DFT results

- Na3Zn2SbO6 (C2/m), temperature: 300, mass of: Na, mass: 6.9: Boltzmann equation in r2SCAN, with Na's mass set to 6.9 directionally averaged κ_L at room temperature from the r2SCAN phonon BTE with one element's mass altered 5.57 W/m·K, largest principal value of the r2SCAN BTE lattice thermal conductivity tensor at room temperature with the mass of one element artificially altered 6.24 W/m·K, κ_lat along the lowest-conductivity axis (T = 300 K, BTE, r²SCAN, mass of one atomic species changed) 4.49 W/m·K, κ_L,max/κ_L,min at room temperature (r²SCAN, BTE, mass of one element modified) 1.39, isotopically pure average lattice thermal conductivity at room temperature (r2SCAN, BTE, one element's mass changed) 5.62 W/m·K, mean fractional linewidth ⟨Γ/ω⟩ at room temperature from the phonon BTE (r2SCAN, one element assigned a different mass) 3.16 %
- La2SnTe (I41/amd), temperature: 300, mass of: Te, mass: 300.0: Boltzmann equation in r2SCAN, with Te's mass set to 300 (remark: without scattering by electrons; metallic, and in good metals electrons carry most of the heat; the lattice part leaves out scattering by electrons, so may be too high) directionally averaged κ_L at room temperature from the r2SCAN phonon BTE with one element's mass altered 9.51 W/m·K, largest principal value of the r2SCAN BTE lattice thermal conductivity tensor at room temperature with the mass of one element artificially altered 11.32 W/m·K, κ_lat along the lowest-conductivity axis (T = 300 K, BTE, r²SCAN, mass of one atomic species changed) 5.89 W/m·K, κ_L,max/κ_L,min at room temperature (r²SCAN, BTE, mass of one element modified) 1.92, isotopically pure average lattice thermal conductivity at room temperature (r2SCAN, BTE, one element's mass changed) 9.97 W/m·K, BTE-calculated LTC along the a axis at room temperature using r2SCAN with one element assigned a different mass 11.32 W/m·K